Simulation summary

Compound & Space group & Functional & Mass per unit volume [g/cc] & Formation energy with respect to competing phases [meV atom⁻¹] & E$_{coh}$ [eV atom⁻¹] \\
\hline
InAl$_2$As$_3$ & Cc, #9 & r²SCAN & 4.44 & 4 & 3.58 \\